Calculated properties

PET-OMat-S (machine-learned potential) run on TiW2Se3Te3, freestanding sheet (remark: doubtful: the cell and its end members may not have kept one structure) finished: E_mix (reference: TiSeTe and WSeTe sheets of the same type) = 18.01 meV/atom